DFT results

With DFT-r2SCAN, we obtain for monoclinic Y4GeSe2S [P2/m] an absorption of a small sphere in water (400 to 700 nm) of 18 μm²/μm³ and an absorption of a small sphere in water (700 to 1350 nm) of 19 μm²/μm³.

With DFT-r2SCAN, we obtain for HfCuAs2 [P4/nmm] an absorption of a small sphere in water (400 to 700 nm) of 13 μm²/μm³ and an absorption of a small sphere in water (700 to 1350 nm) of 4.3 μm²/μm³.

Calculations on InGa2Ge2 [I4/mmm] with DFT-r2SCAN yield an absorption of a small sphere in water (400 to 700 nm) of 6.5 μm²/μm³ and an absorption of a small sphere in water (700 to 1350 nm) of 2.1 μm²/μm³.

With DFT-r2SCAN, we obtain for orthorhombic Mg2Pt5Au [Pbam] an absorption of a small sphere in water (400 to 700 nm) of 14 μm²/μm³ and an absorption of a small sphere in water (700 to 1350 nm) of 4.7 μm²/μm³.

With DFT-r2SCAN, we obtain for Li4Ba2GeSi [Pmm2] an absorption of a small sphere in water (400 to 700 nm) of 14 μm²/μm³ and an absorption of a small sphere in water (700 to 1350 nm) of 2.7 μm²/μm³.

With r2SCAN+rVV10, we obtain for monoclinic Sc5HfSb6 [C2/m] an absorption of a small sphere in water (400 to 700 nm) of 12 μm²/μm³ and an absorption of a small sphere in water (700 to 1350 nm) of 5.4 μm²/μm³.

Calculations on cubic Li2AgPb [F-43m] with DFT-r2SCAN yield an absorption of a small sphere in water (400 to 700 nm) of 24 μm²/μm³ and an absorption of a small sphere in water (700 to 1350 nm) of 5.6 μm²/μm³.

Calculations on orthorhombic WMoB2 [Amm2] with DFT-r2SCAN yield an absorption of a small sphere in water (400 to 700 nm) of 15 μm²/μm³ and an absorption of a small sphere in water (700 to 1350 nm) of 3.7 μm²/μm³.

With DFT-r2SCAN, we obtain for tetragonal SrMg6Sn2 [P4/mmm] an absorption of a small sphere in water (400 to 700 nm) of 13 μm²/μm³ and an absorption of a small sphere in water (700 to 1350 nm) of 4.1 μm²/μm³.

Calculations on tetragonal Pt5CuAg2 [I4/mmm] with DFT-r2SCAN yield an absorption of a small sphere in water (400 to 700 nm) of 14 μm²/μm³ and an absorption of a small sphere in water (700 to 1350 nm) of 2.8 μm²/μm³.

With DFT-r2SCAN, we obtain for rhombohedral Sc3TiRu4 [R-3m] an absorption of a small sphere in water (400 to 700 nm) of 11 μm²/μm³ and an absorption of a small sphere in water (700 to 1350 nm) of 9.1 μm²/μm³.

Calculations on orthorhombic MgRh6Al5 [Immm] with DFT-r2SCAN yield an absorption of a small sphere in water (400 to 700 nm) of 17 μm²/μm³ and an absorption of a small sphere in water (700 to 1350 nm) of 5.9 μm²/μm³.